Compound	Symmetry	Theory	Atomic volume [A^3/atom]
Cs2PtZn	P-3m1	r2SCAN+rVV10	36.9